DFT results

Crystal; Symmetry; Functional; Remark; Highest zone-center phonon frequency [cm-1]
MgAgSrF₆; P4₂nm; r2SCAN meta-GGA; "has imaginary modes; without LO-TO splitting"; 511
In₂Ba₃O₆; I4/mmm; r2SCAN meta-GGA; without LO-TO splitting; 566
cesium dihydrogen phosphite; P2₁/c; r2SCAN meta-GGA; without LO-TO splitting; 3056
CrAg₆F₁₂; R3̄; r2SCAN meta-GGA; without LO-TO splitting; 513